Simulation summary

| formula | space group | case | theory | remark | result |
|---|---|---|---|---|---|
| monoclinic Y3Sc2InN6 (1 0 0) | C2/m | thickness t = 10.0 Å | HSE12 | - | calculated band-gap energy 1.97 eV |
| orthorhombic Rb2PdF3Br (1 1 0) | Amm2 | thickness t = 5.4 Å | HSE | doubtful: the cells may differ in a second way, such as a distortion that only some of them made, so their differences needn't come from the stated change | valence band maximum below the vacuum level 6.04 eV |